Calculated properties

r2SCAN meta-GGA gives orthorhombic calcium iridate (Pnma) a shear elastic modulus of 72 GPa and an elastic modulus of 191 GPa.

r2SCAN+D4 predicts that rhombohedral As₂TeSe₂ (R3̄m) has a shear elastic modulus of 23 GPa and an elastic modulus of 58 GPa.